Calculated properties

compound	space group	method	DOS near EF (about ±0.4 eV) [states/eV per atom]	maximum atom-resolved spin moment [Bohr magnetons]
TiCo	Pm-3m	LDA (VWN)	1.294	0.000